First-principles data

Compound & Space group & System & Functional & Remark & Result \\
\hline
Rh2Au3Zn4 & P-3m1 & (10-10) surface, 11.1 Å film & HSE06 hybrid DFT & - & density of states N(E) averaged over approximately E$_F$ ± 0.2 eV 0.284 states/eV per atom \\
Ag$_5$Cu$_2$ & R$\bar{3}$m, no. 166 & (11$\bar{2}$0) facet, 7.0 Å thick layer & BEEF-vdW & doubtful & density of states N(E) averaged over approximately E$_F$ ± 0.2 eV 0.325 states/eV per atom \\
Sc$_5$Co$_4$Ga & P4/mmm, no. 123 & - & rev-vdW-DF2 & - & density of states N(E) averaged over approximately E$_F$ ± 0.2 eV 0.531 states/eV per atom; largest local spin magnetic moment μ$_{spin}$ 0.369 Bohr magnetons \\
Mg$_5$Cu & - & (10$\bar{1}$0)-oriented film, thickness ≈ 9 Å, indexed as {11-20} in the underlying hexagonal cell, In substituted for the outermost Mg & TM & - & density of states N(E) averaged over approximately E$_F$ ± 0.2 eV 0.430 states/eV per atom \\